At the PBEsol+DMFT at 600 K with a fixed double counting level, Heusler Co2FeGa (double counting: fixed, kelvin: 600) shows a proportion of states on the magnetic ions at the poorer edge of the DMFT band gap, defined as 0 if the gap is absent or set by a broad band of 0.00 %.

At the r2SCAN+DMFT at 600 K level, TlNiO3 [Pnma] (double counting: following, bands: r2scan, kelvin: 600) shows a proportion of states on the magnetic ions at the poorer edge of the DMFT band gap, defined as 0 if the gap is absent or set by a broad band of 0.00 %.

According to PBEsol+DMFT at 600 K with J = 0.69 eV and a fixed double counting, antiperovskite MgCo3C [Pm-3m] (j: 0.69, double counting: fixed, bands: pbesol, kelvin: 600) has a proportion of states on the magnetic ions at the poorer edge of the DMFT band gap, defined as 0 if the gap is absent or set by a broad band of 0.00 %.

At the PBEsol+DMFT at 600 K with a fixed double counting level, TiNbAs [Pnma] shows a proportion of states on the magnetic ions at the poorer edge of the DMFT band gap, defined as 0 if the gap is absent or set by a broad band of 0.00 %.